Calculated properties

HSE06 predicts that wz-Al0.67Sc0.33N:Mg,Hf with 2.08% Mg and 2.08% Hf as percentages of all cation sites (zero external stress, random alloy modelled by one Al30Sc16HfMgN48 SQS, no domain walls) (remark: not checked against measurements) has a piezoelectric constant e33 of 2.62 C/m², a piezoelectric constant e31 of -0.72 C/m², a piezoelectric constant e15 of -0.22 C/m² and a piezoelectric constant e31,f of a clamped film of -2.49 C/m².